DFT results

We ran rev-vdW-DF2 on CH2CCHCCH2* dissociation into CH2CCCCH2* + H* on ScSi(010) (Sc/Si termination, c < a < b setting) (remark: this method missed its lab check) and found that its activation barrier from the adsorbed reactant is 1.33 eV. We ran optB88-vdW//rev-vdW-DF2 on the reaction Rh(EtCp)(chd)* → Rh(cyclo[C(CHCH3)CHCHCHCH])(chd)* + H* on Rh(211) precovered with 7.9 O per nm² (1.78 nm² cell, chd: 1,3-cyclohexadiene) (remark: the same calculation in rev-vdW-DF2 missed its lab check on clean surfaces' barriers; the layer rearranges into a higher form than its reference, and a lower one may exist; an adsorbate's ring lies on the surface, and has nearly left its metal) and found that its activation barrier from the adsorbed reactant is 0.85 eV. We ran RPBE//rev-vdW-DF2 on AlH2* → AlH* + H* on the Al-terminated Ni2Al3(10-11) surface and found that its activation barrier from the adsorbed reactant is 0.14 eV. When the reaction Si2H6* → 2 SiH3* on Ru(10-15) precovered with 5.9 Si per nm² (1.35 nm² cell) is calculated with optB88-vdW//rev-vdW-DF2 (remark: the same calculation in rev-vdW-DF2 missed its lab check on clean surfaces' barriers; an adsorbate has partly split; an adsorbed state may be short-lived; it may split as it lands), the activation barrier from the adsorbed reactant is 0.24 eV. We ran r2SCAN+rVV10//rev-vdW-DF2 on the reaction Al(CH3)3* → Al(CH3)2* + CH3* on Al/Ir-terminated IrAl(110) precovered with 7.8 Cl per nm² (1.02 nm² cell) (remark: the same calculation in rev-vdW-DF2 missed its lab check on clean surfaces' barriers; the layer rearranges into a higher form than its reference, and a lower one may exist; it may split as it lands; only an estimate, as no saddle converged) and found that its activation barrier from the adsorbed reactant is 0.43 eV. We ran r2SCAN+rVV10//rev-vdW-DF2 on the reaction Al(C2H5)(MeCp)* → Al(MeCp)* + C2H5* on Al-terminated D023-ZrAl3(110) (remark: the same calculation in rev-vdW-DF2 missed its lab check) and found that its activation barrier from the adsorbed reactant is 0.06 eV. When the elementary step SiCl2* → SiCl* + Cl* on the Si termination of Mo3Si(110) at 8.9 nm⁻² C precoverage (supercell area of 1.35 nm²) is calculated with r2SCAN+rVV10//rev-vdW-DF2 (remark: the same calculation in rev-vdW-DF2 missed its lab check on clean surfaces' barriers; the surface itself rearranges; an adsorbed state may be short-lived; the saddle has no imaginary mode on a rigid slab; may include a further rebuilding of the surface), the activation barrier from the adsorbed reactant is 0.61 eV. When the reaction BF* → B* + F* on Pt(111) is calculated with RPBE//rev-vdW-DF2, the activation barrier from the adsorbed reactant is 3.20 eV. When the reaction SiCl4* → SiCl3* + Cl* on Ni/Si-terminated NiSi(111) precovered with 6.9 CO per nm² (1.16 nm² cell) is calculated with optB88-vdW//rev-vdW-DF2 (remark: the same calculation in rev-vdW-DF2 missed its lab check on clean surfaces' barriers; the surface itself rearranges), the activation barrier from the adsorbed reactant is 1.73 eV, the energy of the transition state relative to the gas-phase reactant is 1.04 eV and the energy of the transition state less that on the clean surface, both relative to the gas is 1.01 eV. We ran RPBE//rev-vdW-DF2 on the reaction Ir(cod)(Cp)* → Ir(cyclo[CCH2CH2CHCHCH2CH2CH])(Cp)* + H* on Ir(111) precovered with 5.6 NH per nm² (1.61 nm² cell, cod: 1,5-cyclooctadiene) (remark: the layer has a lower arrangement that the search missed; the layer rearranges into a higher form than its reference, and a lower one may exist; the search may have missed a lower arrangement of the layer; the reactant is unbound in this method, so this means little) and found that its activation barrier from the adsorbed reactant is 2.09 eV. When the dissociation of adsorbed MoOCl4 into adsorbed MoOCl3 and Cl on H-covered, Si-terminated tetragonal MoSi2(112) (7.3 H nm⁻²) (supercell area of 1.24 nm²) is calculated with r2SCAN+rVV10//rev-vdW-DF2 (remark: the same calculation in rev-vdW-DF2 missed its lab check on clean surfaces' barriers; the layer rearranges into a higher form than its reference, and a lower one may exist; the saddle has no imaginary mode on a rigid slab; the surface itself rearranges), the activation barrier from the adsorbed reactant is 0.13 eV. When the cleavage of CH3CCH* into CH2CCH* and H* on the Al/Cu-terminated (101) surface of θ-phase CuAl2 is calculated with RPBE//rev-vdW-DF2, the activation barrier from the adsorbed reactant is 1.71 eV and the energy of the transition state relative to the gas-phase reactant is 0.49 eV. We ran r2SCAN+rVV10//rev-vdW-DF2 on H elimination from adsorbed Pt(CH2CHCH2)2 to adsorbed Pt(CH2CHCH2)(CH2CHCH) on Si-terminated PtSi(011) (lattice axes b < a < c) carrying 17.7 Pt/nm² (supercell area of 1.58 nm²) (remark: the same calculation in rev-vdW-DF2 missed its lab check on clean surfaces' barriers; the surface itself rearranges; DFT didn't follow the whole path) and found that its activation barrier from the adsorbed reactant is 1.34 eV. When the reaction NiCp(NO)* → Ni(Cp)* + NO* on Si-terminated NiSi2(111) precovered with 5.2 I per nm² (supercell area of 1.15 nm²) is calculated with r2SCAN+rVV10//rev-vdW-DF2 (remark: the same calculation in rev-vdW-DF2 missed its lab check on clean surfaces' barriers; an adsorbed state may be short-lived), the activation barrier from the adsorbed reactant is 0.48 eV. When the reaction Sc(acac)3* → Sc(CH3C(O)CHC(CH2)O)(acac)2* + H* on Al/Sc-terminated Al3Sc(111) precovered with 6.9 H per nm² (2.03 nm² cell, acac: acetylacetonate) is calculated with RPBE//rev-vdW-DF2 (remark: the search may have missed a lower arrangement of the layer; the reactant is unbound in this method, so this means little), the activation barrier from the adsorbed reactant is 1.49 eV. When the reaction AlH2(Me-amd)* → AlH(Me-amd)* + H* on Al/Cu-terminated η2-CuAl(001) (axes b < c < a) (Me-amd: N,N'-dimethylacetamidinate) is calculated with r2SCAN+rVV10//rev-vdW-DF2 (remark: the same calculation in rev-vdW-DF2 missed its lab check; the barrier may be too low, as DFT didn't follow the whole path), the activation barrier from the adsorbed reactant is 0.57 eV and the energy of the transition state relative to the gas-phase reactant is -1.99 eV.